With HSE06 on r2SCAN geometries, we obtain for a Ga atom (bonded to 5 O; 2.48 Å from the defect) at interstitial H (charge -1; as a hydroxyl; nearest metals Ga at 2.5 Å, In at 2.7 Å, In at 2.9 Å, In at 2.9 Å and In at 2.9 Å) in amorphous In-Ga-Zn oxide (In:Ga:Zn = 10:1:1) (remark: such values missed their lab check; a learned potential made the glass; metals trap two of the electrons, and in HSE06 such forms are almost never as stable as charge +1; the sign means little, as η is near 1) a ⁷¹Ga quadrupolar coupling constant C_Q of -14.2 MHz.
Calculations on the etch step (*N)2(*NH)Sn(NH2) + HF(g) + H2O(g) → (*N)2(*NH)SnF + H2O(g) + NH3(g) (HF replacing NH2, with H2O as the proton's relay; Sn in place of the reacting Si atom) on β-phase Si$_{3}$N$_{4}$ (0001) surface functionalized with NH$_{2}$ at 6.0 groups/nm² and NH at 6.0 groups/nm² (1.50 nm² cell) with RPBE//r2SCAN+rVV10 (remark: r2SCAN+rVV10 missed its lab check on barriers) yield a reverse activation barrier with respect to the adsorbed final state of 0.79 eV and an effective barrier (largest energy rise from an earlier to a later state along the pathway, including desorption) of 0.38 eV.
Calculations on the reaction O-H* + O-Ti(OMe)3* → (O)2Ti(OMe)2* + MeOH (later ligand exchange; following O-H* + Ti(OMe)4 → O-Ti(OMe)3* + MeOH; the grafted Ti is bonded to one O and one OH of the surface) on hydroxylated anatase TiO2(001), with 4.7 terminal OH per nm² (1.28 nm² cell) with rev-vdW-DF2//r2SCAN+rVV10 (remark: not checked against measurements) yield a reaction energy including product desorption, at the best site found of 0.69 eV.
Calculations on an In atom (bonded to 6 O; 3.62 Å from the defect) at interstitial H (charge -1; as H on metal; nearest metals In at 1.8 Å, In at 3.1 Å, In at 3.4 Å, In at 3.5 Å and In at 3.5 Å) in amorphous In-Ga-Zn oxide (In:Ga:Zn = 4:1:1) with r2SCAN meta-GGA (remark: such values missed their lab check, which had only other elements; a learned potential made the glass; usually not the lowest form at this charge) yield a ¹¹⁵In quadrupolar coupling constant C_Q of -190 MHz and a η$_{Q}$ of 0.80.
With r2SCAN meta-GGA, we obtain for an N dangling bond (backed by two Si) with added H near the interface of Si$_{3}$N$_{4}$ on the polar faces of Al$_{0.25}$Ga$_{0.75}$N (2.8 Å into the amorphous Si3N4 from interface 1, the metal face, (0001), of Al0.25Ga0.75N against Si3N4) (remark: one site in one model; shallow levels aren't counted; a lower structure may be missing; the carrier is trapped on other atoms nearby) a most stable defect charge state with the Fermi energy at the valence-band maximum of Al$_{0.25}$Ga$_{0.75}$N of 1 e and an equilibrium charge state with E$_{F}$ at the conduction band edge of Al$_{0.25}$Ga$_{0.75}$N of 0.00 e.
Calculations on a single Mo adatom on two layers of pseudomorphic Co on Rh(111) with r2SCAN+rVV10 (remark: this method missed its lab check on metal adatoms; it's partly embedded in the top layer; functionals disagree on its spin; the added element's arrangement is assumed) yield an adatom adsorption energy E$_{ads}$ (gas-phase atom as zero, negative if bound) of -3.814 eV.
With r2SCAN+rVV10, we obtain for a ferroelectric Pca2_1 HfO$_{2}$(111) film sandwiched between Ru(0001) electrodes under short-circuit conditions (6 cation planes thick, hcp Ru strained to fit the film, abrupt single-domain model, polarization counted from cubic fluorite, with 1/2 F added for each outermost cation at its top interface) (remark: not checked against measurements) a shift in the average of the top and bottom electron barriers on switching the polarization from down to up of -0.25 eV, an energy difference between the two polarisation directions (upward minus downward) of -0.39 J/m² and a voltage on the top electrode that equalizes the depths of the two ferroelectric wells, to first order of 0.61 V.
Calculations on a shorted capacitor of wurtzite Al0.67Sc0.33N (0001) between Pt(111) electrodes (8 cation planes thick, ordered alloy with zigzag chains of the rarer cation, fcc Pt strained to fit the film, single domain, with 1/3 O added for each outermost cation at its top interface, polarized away from the top interface, planes counted from the interface that the polarization points away from) with r2SCAN+rVV10 (remark: not checked against measurements; an interface reacted) yield a cation ⟨q$_{Bader}$⟩ in cation layer 7 of 2.23 e and a cation ⟨q$_{Bader}$⟩ in cation layer 8 of 2.18 e.
With optB88-vdW//rev-vdW-DF2, we obtain for dissociation of adsorbed SiH$_{2}$I$_{2}$ into SiH$_{2}$I* and I* on Si-terminated WSi$_{2}$(112) (tetragonal phase) bearing 9.6 CO per nm² (1.24 nm² cell) (remark: not checked against measurements; the surface itself rearranges; the layer rearranges into a lower form than its reference; an adsorbed state may be short-lived; the layer has a lower arrangement that the search missed; the search may have missed a lower arrangement of the layer; may include a further rebuilding of the surface; the layer is metastable) a reaction energy with each species adsorbed separately of -1.49 eV.
Calculations on Pt on W's site in amorphous W4N (mean over sites) with RPBE on r2SCAN geometries (remark: not checked against measurements; a learned potential made the glass; some hops don't start from their lowest state; sites were chosen for an easy hop of the host's atom) yield a binding energy of the solute–V_W pair at neighbouring sites (positive = bound) of 0.21 eV, a vacancy-mediated migration barrier into an adjacent W vacancy of 0.68 eV and a vacancy-mechanism activation energy referenced to W self-diffusion, ΔE$_{m}$ − E$_{b}$ with E$_{b}$ positive for attraction of -0.34 eV.
Calculations on an In atom (neighbours O at 2.11, 2.11, 2.19 and 2.29 Å; nearest metal Zn at 3.28 Å; 2.32 Å from the defect) with the most spin in its sphere at an O vacancy holding one H (charge 0; as H on metal; the missing O was bonded to 3 In; nearest metals In at 2.1 Å, In at 2.2 Å, In at 2.3 Å, Ga at 3.0 Å and Zn at 3.4 Å) in amorphous oxide with a metal composition of In:Ga:Zn = 4:2:3 with r2SCAN meta-GGA (remark: not checked against measurements; a learned potential made the glass; it may ionize in a larger cell; this method's Ga and In couplings were 30 to 70% too small in two measured radicals; the isotropic part lacks core polarization; this form is never the stable one in HSE06) yield an A$_{iso}$(¹¹⁵In) of 5619 MHz, a principal value of A(¹¹⁵In) with the smallest magnitude of 5570 MHz, an intermediate-magnitude principal value of the ¹¹⁵In hyperfine tensor of 5583 MHz and a principal hyperfine parameter A$_{ii}$ of ¹¹⁵In (largest in magnitude) of 5704 MHz.
Calculations on the reaction O-H* + SiH(NMe2)3 → O-SiH(NMe2)2* + HNMe2 (first ligand exchange) on hydroxylated wurtzite ZnO(10-10), with 3.0 terminal OH, 3.0 bridging OH and 3.0 H2O per nm² (1.34 nm² cell) with HSE06-D3(BJ)//r2SCAN+rVV10 (remark: r2SCAN+rVV10 missed its lab check on barriers; a higher saddle may lie on the way; a lower path may exist; the by-product is still bonded) yield an E$_{b}$,rev referenced to the adsorbed products of 0.19 eV.
With rev-vdW-DF2, we obtain for Mo(PF3)2 adsorbed on Mo/Si-terminated tetragonal MoSi2(110) (remark: a ligand is bound by another atom than usual) a total net Bader charge summed over the adsorbate atoms of -0.35 e, a work-function difference between the surface with and without the adsorbate, one adsorbate per 1.25 nm² of 0.53 eV and a highest harmonic vibrational frequency of the adsorbate of 803 cm⁻¹.
Calculations on HF$_{2}$⁻-induced rupture of the Si–O linkage of Si(OH)$_{3}$-OH in aqueous medium (6 further explicit waters, etchant at 1 mol/L, associative path) with r2SCAN-D4/SMD//B3LYP-D4 (remark: this method missed its lab check; in ωB97M-V/SMD it lies below a neighboring minimum, so is no barrier from that side) yield a Gibbs free energy change from the isolated reactants to the second transition state (hydrogen transfer) at 25 °C of 27.5 kJ mol⁻¹.
Calculations on O-site N next to F in an interstitial position in monoclinic ZrO$_{2}$ (#14) (charge -1, spin 1/2, on the O site with 3 Zr at a mean 2.09 Å, about C1 symmetry, nucleus: Zr with 6 O at 2.08 to 2.32 Å, 1 N at 2.12 Å and 1 F at 2.28 Å, 2.12 Å from the atom with the most spin) with PBEsol on HSE06 geometries (remark: this charge is never the stable one; the isotropic part is numerically unsure by about 3 MHz; the isotropic part lacks core polarization) yield an isotropic hyperfine parameter a for zirconium-91 of -6.63 MHz.
Calculations on C in an interstitial position in rhombohedral Bi$_{2}$Se$_{3}$ with r2SCAN+rVV10 yield a Bader charge on C for defect charge state q = +4 of -0.60 e, a Bader charge on C for defect charge state q = +3 of -0.61 e, a Bader charge on C for defect charge state q = +2 of -0.88 e, a Bader charge on C for defect charge state q = +1 of -0.97 e, a Bader charge on C for defect charge state q = 0 of -1.04 e and a Bader charge on C for defect charge state q = -2 of -1.13 e.